Computed values

When an O atom (bonded to 1 In, 2 Ga and 1 Zn; 3.99 Å from the defect) at an O vacancy (charge +2; the missing O was bonded to 1 In and 2 Ga; nearest metals Ga at 1.9 Å, Ga at 2.3 Å, In at 2.5 Å, In at 3.0 Å and Ga at 3.2 Å) in amorphous In-Ga-Zn oxide (In:Ga:Zn = 2:3:1) is calculated with LAK on r²SCAN geometries (remark: such values missed their lab check; a learned potential made the glass), the ¹⁷O NMR quadrupolar coupling parameter C_Q is 1.74 MHz.
When an O atom (bonded to 2 In and 1 Ga; 3.78 Å from the defect) at an O vacancy (charge +2; the missing O was bonded to 2 In and 1 Ga; nearest metals In at 2.2 Å, In at 2.3 Å, Ga at 2.8 Å, Ga at 3.3 Å and Ga at 3.5 Å) in a-InGaO (In:Ga = 1:2) is calculated with LAK on r²SCAN geometries (remark: such values missed their lab check; a learned potential made the glass; includes a lasting rearrangement of the glass), the ¹⁷O NMR quadrupolar coupling parameter C_Q is 5.08 MHz.